DFT results

When amorphous Si–C–O–H (64 at.% Si, 9 at.% C, 9 at.% O and 18 at.% H, mass density 1.943 g cm⁻³) is calculated with r2SCAN with HSE06's shift (remark: a learned potential made the glass; this method failed a lab check: refractive index), the refractive index n at λ = 633 nm is 3.465.